Computed values

* monoclinic PdCoSi2 (P2_1/m): MACE-MPA-0 (machine-learned potential) (remark: without LO-TO splitting) highest phonon wavenumber at q = 0 (without LO–TO splitting) 353 cm⁻¹